Calculated properties

1. LuAlF6 (Pca21): r²SCAN crystallographic density D$_{x}$ 4.65 g/cm³, energy relative to the most stable decomposition products 111 meV per atom, crystal binding energy relative to isolated atoms 5.67 eV atom⁻¹